orthorhombic ScGeNO2 (space group Imma) by r²SCAN -> calculated smallest valence-to-conduction band gap at the same k-point 1.574 eV
rhombohedral In3Al2AsSb4 (space group R3m), at 3 GPa by M08-HX -> calculated smallest valence-to-conduction band gap at the same k-point 2.896 eV
TiSnS4 (space group P-3m1), +0.75% biaxial strain in the (0001) plane by SOGGA11-X -> calculated smallest valence-to-conduction band gap at the same k-point 3.080 eV
rhombohedral SrBi2ZrO6 (space group R3), at 4 GPa by GW (G0W0 from HSE06) -> calculated smallest valence-to-conduction band gap at the same k-point 4.471 eV
rhombohedral In3Al2As5 (space group R3m), uniaxially strained by +4.5% along [0001] by evGW0@r2SCAN -> calculated smallest valence-to-conduction band gap at the same k-point 0.634 eV
tetragonal GaAl2As2Sb (space group I-4m2), uniaxially strained by +0.75% along [100] by HSE06 -> calculated smallest valence-to-conduction band gap at the same k-point 1.665 eV
orthorhombic Au2ZnSiS4 (space group Pmn2_1), -1.2% biaxial strain parallel to (001) by r2SCAN0 -> calculated smallest valence-to-conduction band gap at the same k-point 3.588 eV
Ca3PBr3 (space group Pm-3m), -0.5% uniaxial strain along [001] by LDA -> calculated smallest valence-to-conduction band gap at the same k-point 1.290 eV
tetragonal lead(II) titanate, uniaxially strained by -1% along [100] by GGA-PBEsol -> calculated smallest valence-to-conduction band gap at the same k-point 2.565 eV
In2TiF6 (space group C2/m), +3% shear strain between [001] and [010] by HSE06 -> calculated smallest valence-to-conduction band gap at the same k-point 2.431 eV
Mg2CdO3 (space group I4/mmm) by LDA -> calculated smallest valence-to-conduction band gap at the same k-point 2.470 eV
tetragonal BaPb3O4 (space group I4mm) by HSE06 -> calculated smallest valence-to-conduction band gap at the same k-point 3.191 eV
orthorhombic GaHBr (space group Immm) by r²SCAN -> calculated smallest valence-to-conduction band gap at the same k-point 2.831 eV
monoclinic Ag2In2TeS3 (space group C2) by HSE06 -> calculated smallest valence-to-conduction band gap at the same k-point 1.295 eV
orthorhombic GaAl2P2Sb (space group Imm2), with the lattice vectors of GaAl2P2As by mBEEF -> calculated smallest valence-to-conduction band gap at the same k-point 1.161 eV
orthorhombic Al2BP3 (space group Imm2), +0.75% biaxial strain parallel to (001) by DD-r2SCANH -> calculated smallest valence-to-conduction band gap at the same k-point 1.988 eV
monoclinic In4SeS3 (space group Cm), +1% (100) biaxial strain, out-of-plane dimension fixed by rVV10 (remark: doubtful: the gap is so narrow that the bands may be crossed or inverted) -> calculated smallest valence-to-conduction band gap at the same k-point 0.131 eV
monoclinic CdZn3Se2Te2 (space group Cm) by PBEsol+D3(BJ) -> calculated smallest valence-to-conduction band gap at the same k-point 0.638 eV
monoclinic BaAg2SnS2Te2 (space group C2) by HISS+SOC -> calculated smallest valence-to-conduction band gap at the same k-point 1.831 eV, directionally averaged hole effective mass (harmonic mean) 0.457 m_0
tetragonal Rb2Ca2SbBi (space group P4mm) by HSE06 -> calculated smallest valence-to-conduction band gap at the same k-point 1.831 eV, polycrystalline shear modulus in the Voigt-Reuss-Hill approximation 9.81 GPa, modulus of elasticity (Hill average) 24.92 GPa, elastic stiffness constant C11 38.08 GPa, elastic stiffness constant C12 4.14 GPa, elastic stiffness constant C13 12.44 GPa
orthorhombic Pb2STe (space group Pmn2_1) by r2SCAN+rVV10 -> calculated smallest valence-to-conduction band gap at the same k-point 0.770 eV
tetragonal Sr2ZnTe2F2 (space group P-4m2), +3.6% (100) biaxial strain, out-of-plane dimension fixed by HSE06 -> calculated smallest valence-to-conduction band gap at the same k-point 2.197 eV
K2CuBi (space group Cmcm) by HSE06 -> calculated smallest valence-to-conduction band gap at the same k-point 1.471 eV, directionally averaged hole effective mass (harmonic mean) 1.155 m_0, polycrystalline shear modulus in the Voigt-Reuss-Hill approximation 8.04 GPa, modulus of elasticity (Hill average) 20.79 GPa, Voigt-Reuss-Hill Poisson ratio ν_VRH 0.293, longitudinal wave velocity of the polycrystalline aggregate 2.563 km/s
Mg2Zn3Se5 (space group R3m), on the lattice of Mg2Zn3S5 by r²SCAN -> calculated smallest valence-to-conduction band gap at the same k-point 2.766 eV